Simulation summary

We ran HISS on Si DB with Si_2O backbonding near the HfO₂/Si(001) interface (0.4 Å into the Si from interface 1, the upper (001) face of Si against HfO2, total charge 0, reaction: Si-F + H2O → Si-OH + HF) (remark: one path at one site in one model; an end point may not be fully relaxed; more than one step, with one saddle converged; not checked against measurements) and found that its saddle-point energy measured from the neutral passivated site and a gas-phase H₂O molecule at infinite separation is 0.82 eV.

When a Si dangling bond (backed by three C) near the interface of SiO2 on 4H-SiC(11-20) (0.8 Å into the 4H-SiC from interface 1, total charge 0, reaction: Si-H + H2O → Si-OH + H2) is calculated with r2SCAN (remark: one path at one site in one model; more than one step, with one saddle converged; not checked against measurements), the saddle-point energy measured from the neutral passivated site and a gas-phase H₂O molecule at infinite separation is 1.37 eV.

When a Ge dangling bond back-bonded to three Ge atoms near the Al₂O₃/Ge(001) interface (0.7 Å into the Ge from interface 1, the upper (001) face of Ge against Al2O3, total charge 0, reaction: Ge-H + H2O → Ge-OH + H2) is calculated with r2SCAN (remark: one path at one site in one model; an end point may not be fully relaxed; more than one step, with one saddle converged; not checked against measurements), the saddle-point energy measured from the neutral passivated site and a gas-phase H₂O molecule at infinite separation is 1.37 eV.